Q: What does HSE12s give for LaRu₂NiGa₄ (101̄0) in R3̄m, No. 166 (4.8 Å film)?
A: The calculated energy gap is 0.0 eV.

Task: estimate the r2SCAN+D3(BJ) result for a sodium dopant on a palladium site (site 1 of 3) in tetragonal PdS (6.25% Na).
Answer: total spin magnetic moment of the cell 1.074 μB and largest on-site spin moment 0.127 μB

Task: estimate the LDA result for SrCaNi₃ (112̄0) in P3m1, No. 156 (8.0 Å film).
Answer: workfunction 3.3 eV

Q: What does PBEsol give for a magnesium dopant on a zinc site in HfPd₉Zn₂ in P4/mmm, No. 123 (1 in 4)?
A: The ΔE_sub is -0.6 eV.